DFT results

According to PET-OMAD-S (machine-learned potential), pyrite-type SiP2 has a polycrystalline longitudinal elastic wave velocity vl of 8.029 km/s, a transverse sound velocity vt of the polycrystalline aggregate of 4.670 km/s and a Debye temperature (elastic) of 621.3 K.
At the PET-OMAD-S (machine-learned potential) level, LiMg2Pt (space group Fm-3m) shows a polycrystalline longitudinal elastic wave velocity vl of 4.268 km/s, a transverse sound velocity vt of the polycrystalline aggregate of 2.312 km/s and a Debye temperature (elastic) of 304.3 K.